## intermetallic Co3CuNi4 (space group No. 10)
EAM (force field) results
volume: 11.1 Å³ per atom

## intermetallic TiCu3 (space group No. 194)
GGA-PBEsol results
volume: 12.6 Å³ per atom